First-principles data

a-InGaZnO4 at a low density of 5.53 g/cm³, O atom (bonded to 1 In and 2 Ga at 1.84 to 2.50 Å), defect-free, quenched sample 6
functional: HSE06 on r2SCAN geometries
remark: such values missed their lab check; a learned potential made the glass; the sign means little, as η is near 1
C_Q (e²qQ/h) of ¹⁷O: -5.14 MHz

gas-phase reaction InMe3(OH2) → InMe3 + H2O
functional: r2SCAN-D4//PBE0-D3(BJ)
remark: this method missed its lab check
reaction enthalpy for bond cleavage at 298 K: 40.3 kJ mol⁻¹

RhAl(110) slab with one Mg atom substituted at the Al site 4.3 Å below its Al/Rh-terminated surface
functional: rev-vdW-DF2
remark: this method missed its lab check on pure metals
substitution energy of Mg for Al relative to bulk Mg and bulk Al: 0.77 eV

amorphous Al2O3 film surface with an areal OH density of 7.2/nm², reaction [C2H3O2]* + Ru(tmm)(CO)3 → [C2H3O2]Ru(tmm)(CO)2* + CO (Ru(tmm)(CO)3 = tricarbonyl(trimethylenemethane)ruthenium) at a full inhibitor layer of acetic acid (bound by AcOH + OH* → C2H3O2* + H2O; 5.4 per nm²), 1.11 nm² cell
functional: optB88-vdW//r2SCAN+rVV10
remark: not checked against measurements; one patch of a glass that a learned potential made; the reference layer relaxed to a lower form; the slab has a lower form
reaction energy to the adsorbed products, relative to the separated reactants: 0.43 eV
ΔE_rxn (separated reactants → separated products): 0.64 eV

gas-phase dissociative electron attachment e⁻ + SnH2(OMe2) → SnH(OMe2)⁻ (as loosely held pieces) + H
functional: r2SCAN-D4//ωB97X-D3(BJ)
remark: not checked against measurements
thermodynamic threshold (T = 0 K): 1.70 eV

clean Si(001)-(2×1), neutral In atom on Si's site, 2.36 nm² cell
functional: RPBE//r2SCAN+rVV10
remark: r2SCAN+rVV10 missed its lab check; may include the trapping of the dopant's carrier
segregation energy from layer 9 to the surface layer, negative if favorable: -1.61 eV
E_seg, 9th → 2nd layer (negative if favorable): -0.94 eV
third-layer segregation energy between the dimer rows, referenced to the ninth layer, negative if favourable: -0.49 eV
ΔE_seg (L9 → L3, sub-dimer-row site), <0 favourable: -0.86 eV
segregation energy from the ninth to the fourth atomic layer (between the dimer rows), negative if favourable: -0.31 eV
E(layer 6) − E(layer 9): -0.07 eV

atomic F adsorbed on Ir(111) precovered with 13.6 F per nm², 1.03 nm² cell
functional: rev-vdW-DF2
shortest F–Ir bond length between adsorbate and surface: 1.90 Å

amorphous form of GaF3, reaction Ga(CH3)2* + F* → Ga vacancy + GaF(CH3)2(g) at a top Ga atom (originally bonded to 5 F), 1.39 nm² cell
functional: RPBE//r2SCAN+rVV10
remark: not checked against measurements; a state may be metastable; one site of one small amorphous model
energy to desorb the etch product: 0.92 eV